{"formula": "Ba-doped polar orthorhombic ZrO2 (Pca2₁) with Ba on 6.25% of cation sites and charge-compensating vacancies on 3.12% of O sites", "case": "(001) film, ε_xx = ε_yy = -2%, single SQS cell (Zr30Ba2O62), lowest unconstrained switching pathway found, 32 f.u. switched", "xc": "HSE06 on r²SCAN+rVV10 geometries", "calculated energy gap (at the transition state) [eV]": 5.2}
{"formula": "ethyl mercaptan adsorbed on a bare TiC(100) surface", "case": "not dissociated, surface concentration 0.82E14 cm-2", "xc": "r²SCAN+rVV10", "remark": "at best metastable, as a reacted form is lower in r2SCAN+rVV10", "shortest interfacial S-Ti bond, adsorbate S to substrate Ti [angstrom]": 2.70}
{"formula": "cubic ordered Mg0.25Zn0.75Se", "sg": "P-43m", "case": "substitutional tungsten impurity at the zinc site, alloy with ordered site occupancies", "xc": "r²SCAN with HSE06 band edges", "remark": "spin-orbit coupling matters here, and is left out; less sure for a partly filled d or f shell; the host's gap may be too narrow", "E(2+/+) - E_VBM [eV]": 1.38, "E_CBM - E(2+/+) [eV]": 1.26}
{"formula": "additional rhodium atom in the amorphous GeS2 matrix", "case": "charge state 0, ground-state site in each structural model, averaged over models", "xc": "r2SCAN", "remark": "a learned potential made the glass; the guest binds to a flaw of the glass in some cells", "Rh Bader charge [e]": 0.19, "N↑ − N↓ [Bohr magnetons]": 1}
{"formula": "AlAs", "sg": "F-43m", "case": "recoiling Al atom, bonded to 4 As, 144-atom cell at 0 K, kicked about 3° off [100], 53° from pointing at a bonded neighbour, on a line that passes 1.8 Å from the As atom 4.3 Å ahead, one trajectory after a recoil of 24.8 eV", "xc": "r²SCAN molecular dynamics", "E_kin of the PKA at 36.62 fs [eV]": 6.08, "E_kin of the PKA at 53.39 fs [eV]": 0.13, "E_kin of the PKA at 81 fs [eV]": 0.34, "E_kin of the PKA at 123.14 fs [eV]": 0.66, "E_kin of the PKA at 180.36 fs [eV]": 0.60, "E_kin of the PKA at 272.59 fs [eV]": 0.43}
{"formula": "a-InGaO (In:Ga = 3:1)", "case": "O atom (bonded to 3 In; 3.33 Å from the defect) at interstitial H (charge +1; as a hydroxyl; nearest metals Ga at 2.5 Å, In at 2.6 Å, In at 2.9 Å, In at 3.0 Å and In at 3.1 Å)", "xc": "LAK on r²SCAN geometries", "remark": "such values missed their lab check; a learned potential made the glass", "¹⁷O quadrupole coupling C_Q (eQV_zz/h) [MHz]": 3.18}
{"formula": "reconstructed bare m-HfO2 (001), with O swapped for 2 Cl at 2.8 nm⁻²", "case": "recoil ejection of HfCl from the surface, kick away from the surface along its normal, on HfCl as a whole incl. bridging ligands, 4 Hf-O, 1 Hf-Cl and 1 Cl-Hf anchoring bonds, Hf 3.39 Å below the topmost atom, 1.06 nm² cell, 0 K", "xc": "r²SCAN molecular dynamics", "remark": "not checked against measurements; may be off, as the trajectory didn't conserve energy well; it passes close to another atom; the threshold for a recoil of one of its atoms alone could be quite different", "threshold energy for recoil ejection of Hf in the form of HfCl2O [eV]": 16.9}
{"formula": "amorphous In-Ga oxide (In:Ga = 1:2)", "case": "Ga atom (bonded to 5 O; 2.56 Å from the defect) at an O vacancy holding two H (charge +2; as one H on metal and a hydroxyl; the missing O was bonded to 2 In and 1 Ga; nearest metals Ga at 1.9 Å, In at 2.7 Å, Ga at 3.0 Å, Ga at 3.2 Å and In at 3.4 Å)", "xc": "LAK on r²SCAN geometries", "remark": "such values missed their lab check; a learned potential made the glass", "C_Q(⁷¹Ga) [MHz]": -11.5}
{"formula": "amorphous Si2N2O network", "case": "reaction Si-O + H2S → Si-SH + H-O of one molecule with one Si-O bond, unreacted molecule next to one representative bond, d(Si–O) = 1.64 Å, ∠Si–O–Si = 133°, attacked Si bound to 1 O + 3 N, leaving O to 2 Si", "xc": "r²SCAN+rVV10", "remark": "a learned potential made the glass; other bonds change too", "net charge on the attacked Si by Bader partitioning [e]": 3.12, "AIM charge on the departing oxygen atom [e]": -1.65, "Bader charge q of the S from the incoming molecule [e]": -0.07, "q_Bader(transferred H) [e]": 0.06}
{"formula": "GaP (F-43m) at a substitutional Ge doping level of 7.7×10²⁰ cm⁻³ (P-site dopant fraction x = 3.12%)", "case": "periodic neutral impurities, r2SCAN lattice of the undoped host, spin-orbit coupling neglected", "xc": "TASK on r²SCAN geometries", "remark": "not checked against measurements", "calculated host bandgap before doping [eV]": 2.371}
{"formula": "a-In–Ga–Zn–O with cation ratio In:Ga:Zn = 3:1:1", "case": "Ga atom (bonded to 4 O; 2.77 Å from the defect) at interstitial H (charge -1; as H on metal; nearest metals In at 1.9 Å, In at 2.2 Å, Ga at 2.8 Å, Zn at 2.9 Å and In at 2.9 Å)", "xc": "r2SCAN", "remark": "not checked against measurements; a learned potential made the glass; usually not the lowest form at this charge; without the cell's charged background, about 0.2 eV higher per unit of positive charge; with the core hole its sign may differ", "initial-state Ga 1s core-level binding energy shift relative to the Ga average in the defect-free film [eV]": 0.22, "initial-state contribution to the Ga 1s binding energy shift, referenced to the same atom with no defect present [eV]": -0.03}
{"formula": "reaction TaH3(cyclo[CCHCHCHCH])(Cp)* → TaH3(Cp)* + cyclo[CCHCHCHCH]* on N-terminated ε-TaN(10-11)", "xc": "rev-vdW-DF2", "remark": "the saddle has no imaginary mode on a rigid slab; the barrier may be too low, as DFT didn't follow the whole path", "breaking Ta-C bond distance at the TS [angstrom]": 3.45, "net adsorbate charge at the transition state from Bader analysis [e]": -0.80, "zero-point vibrational energy correction to the forward reaction barrier [eV]": -0.03}